Within PBEsol on r²SCAN+rVV10 geometries, a Wulff-shaped particle of brookite (Pbca) TiO2 (with water at a chemical potential of -1.5 eV from a free molecule's energy at 0 K, from bulk and surface energies alone) (remark: the same calculation in r2SCAN+rVV10 missed its lab check; probably wrong, as the bulk phases come out in the wrong order) is found to have an equivalent sphere diameter above which it is more stable than the rutile (P42/mnm) phase (at that phase's density) of 3.0 nm.